Computed values

At the r2SCAN, against HSE06's band edges level, interstitial H in BaGe3O7 (P21) shows a donor ionization energy of 1.09 eV, a defect acceptor level above the valence band edge of 3.88 eV, a deepest defect transition level, from the nearer of the VBM and CBM of 1.09 eV and a ΔE<sub>form</sub>(H_i, q = +1, E<sub>F</sub> = E<sub>VBM</sub>) for a H<sub>2</sub> gas reservoir of -2.76 eV. According to HSEsol, In<sub>18</sub>RuMoReO<sub>36</sub> (P3) has a volumetric mass density of 7.40 g/cc and an energy relative to the most stable decomposition products of 28 meV per atom. At the DFT (r2SCAN) level, inverse Heusler Mn<sub>2</sub>CoSi shows a shear modulus of 117 GPa and a Young's modulus E of 285 GPa. At the DFT (r2SCAN) level, Ta<sub>2</sub>VAu<sub>2</sub>C<sub>2</sub> (R-3m) shows a volumetric mass density of 14.59 g/cc, an energy relative to the most stable decomposition products of 65 meV per atom, a cohesive energy of 6.49 eV atom⁻¹ and an electronic DOS g(E<sub>F</sub>) of 0.51 per eV per atom.